Task: estimate the r²SCAN+rVV10 result for LaSb<sub>3</sub> (#12).
Answer: electrons per atom (filled shells, La 5d) 2.1, band centre from the Fermi level (filled shells, La 5d) -2.92 eV, electrons per atom (filled shells, La 4f) 0.2, band centre from the Fermi level (filled shells, La 4f) -1.51 eV, electrons per atom (filled shells, Sb 5s) 1.7 and band centre from the Fermi level (filled shells, Sb 5s) -9.42 eV

Q: What does r²SCAN+rVV10 give for Ag2MnAlSe4 (I-4)?
A: The electrons per atom (filled shells, Ag 4d) is 9.8, the band centre from the Fermi level (filled shells, Ag 4d) is -3.51 eV, the electrons per atom (filled shells, Mn 3d) is 5.3, the band centre from the Fermi level (filled shells, Mn 3d) is -2.94 eV, the electrons per atom (filled shells, Al 3p) is 1.7 and the electrons per atom (filled shells, Se 4p) is 4.8.

Task: estimate the r2SCAN result for MgAl2TeS6 (C2/c).
Answer: electrons per atom (filled shells, Al 3p) 1.6, electrons per atom (filled shells, Te 5s) 1.9, band centre from the valence band top (filled shells, Te 5s) -11.48 eV, electrons per atom (filled shells, Te 5p) 3.0, electrons per atom (filled shells, S 3p) 4.8 and band centre from the valence band top (filled shells, S 3p) -2.41 eV

Task: estimate the r2SCAN result for YPd4In6 (I-42m).
Answer: electrons per atom (filled shells, In 5p) 2.0 and band centre from the Fermi level (filled shells, In 5p) -2.78 eV

Q: What does r2SCAN give for LuBi<sub>2</sub>O<sub>4</sub>Cl (#123)?
A: The electrons per atom (filled shells, Lu 5d) is 1.1, the band centre from the valence band top (filled shells, Lu 5d) is -3.18 eV, the electrons per atom (filled shells, Lu 4f) is 14, the band centre from the valence band top (filled shells, Lu 4f) is -2.17 eV, the electrons per atom (filled shells, Bi 6s) is 1.7 and the band centre from the valence band top (filled shells, Bi 6s) is -8.27 eV.

Q: What does r²SCAN+rVV10 give for KPbMgCl<sub>6</sub> (#163)?
A: The electrons per atom (filled shells, K 3p) is 6.0, the band centre from the valence band top (filled shells, K 3p) is -11.99 eV, the electrons per atom (filled shells, Pb 6s) is 1.7, the band centre from the valence band top (filled shells, Pb 6s) is -6.72 eV, the electrons per atom (filled shells, Pb 6p) is 1.4 and the electrons per atom (filled shells, Cl 3p) is 5.6.

Q: What does r²SCAN+rVV10 give for Rb<sub>2</sub>AgU<sub>3</sub>Se<sub>8</sub> (#8)?
A: The electrons per atom (filled shells, Rb 4p) is 6.0, the band centre from the Fermi level (filled shells, Rb 4p) is -11.18 eV, the electrons per atom (filled shells, Ag 4d) is 9.8, the band centre from the Fermi level (filled shells, Ag 4d) is -3.50 eV, the electrons per atom (filled shells, U 6d) is 2.4 and the electrons per atom (filled shells, U 5f) is 2.8.

Task: estimate the r2SCAN result for CaInGa (#187).
Answer: electrons per atom (filled shells, In 5s) 1.2, band centre from the Fermi level (filled shells, In 5s) -6.33 eV, electrons per atom (filled shells, In 5p) 2.5, band centre from the Fermi level (filled shells, In 5p) -2.85 eV, electrons per atom (filled shells, Ga 4s) 1.2 and band centre from the Fermi level (filled shells, Ga 4s) -6.88 eV

Task: estimate the r2SCAN result for W<sub>2</sub>Ru<sub>5</sub>Ir (#38).
Answer: electrons per atom (filled shells, W 5d) 4.8, band centre from the Fermi level (filled shells, W 5d) -2.98 eV, electrons per atom (filled shells, Ru 4d) 7.2, band centre from the Fermi level (filled shells, Ru 4d) -2.87 eV, electrons per atom (filled shells, Ir 5d) 7.8 and band centre from the Fermi level (filled shells, Ir 5d) -3.63 eV

Q: What does r²SCAN+rVV10 give for Ba<sub>5</sub>Bi<sub>2</sub>Sb (#55)?
A: The electrons per atom (filled shells, Sb 5s) is 1.8, the band centre from the Fermi level (filled shells, Sb 5s) is -8.87 eV, the electrons per atom (filled shells, Sb 5p) is 4.9 and the band centre from the Fermi level (filled shells, Sb 5p) is -2.11 eV.

Task: estimate the r²SCAN+U result for KLi3Fe(C2O4)3 (C2/c).
Answer: electrons per atom (filled shells, O 2p) 4.7 and band centre from the valence band top (filled shells, O 2p) -4.87 eV

Q: What does r²SCAN+U give for K2Mn(SO4)F3 (P21/c)?
A: The electrons per atom (filled shells, O 2p) is 4.9, the band centre from the valence band top (filled shells, O 2p) is -3.33 eV, the electrons per atom (filled shells, F 2p) is 5.7 and the band centre from the valence band top (filled shells, F 2p) is -3.78 eV.

Q: What does r²SCAN+rVV10 give for C<sub>28</sub>H<sub>32</sub>MnN<sub>10</sub>O<sub>8</sub> (#2)?
A: The electrons per atom (filled shells, Mn 3d) is 5.2, the band centre from the valence band top (filled shells, Mn 3d) is -1.90 eV, the electrons per atom (filled shells, C 2p) is 2.8, the band centre from the valence band top (filled shells, C 2p) is -6.39 eV, the electrons per atom (filled shells, O 2p) is 4.5 and the band centre from the valence band top (filled shells, O 2p) is -5.16 eV.

Task: estimate the r²SCAN+rVV10 result for Ba2SeS (Pmmn).
Answer: electrons per atom (filled shells, Ba 5p) 6.0, band centre from the valence band top (filled shells, Ba 5p) -11.78 eV, electrons per atom (filled shells, Se 4p) 5.5, band centre from the valence band top (filled shells, Se 4p) -0.74 eV, electrons per atom (filled shells, S 3p) 5.5 and band centre from the valence band top (filled shells, S 3p) -0.94 eV

Task: estimate the r²SCAN+U result for Rb<sub>2</sub>PuAs<sub>2</sub>O<sub>6</sub> (#164).
Answer: electrons per atom (filled shells, As 4s) 1.2, band centre from the valence band top (filled shells, As 4s) -7.22 eV, electrons per atom (filled shells, As 4p) 1.8, band centre from the valence band top (filled shells, As 4p) -3.76 eV, electrons per atom (filled shells, O 2p) 4.9 and band centre from the valence band top (filled shells, O 2p) -2.77 eV

Task: estimate the r2SCAN result for AcRu<sub>2</sub>B<sub>2</sub> (#70).
Answer: electrons per atom (filled shells, Ac 6d) 1.9, band centre from the Fermi level (filled shells, Ac 6d) -3.11 eV, electrons per atom (filled shells, Ac 5f) 0.5, band centre from the Fermi level (filled shells, Ac 5f) -2.86 eV, electrons per atom (filled shells, Ru 4d) 7.2 and band centre from the Fermi level (filled shells, Ru 4d) -2.43 eV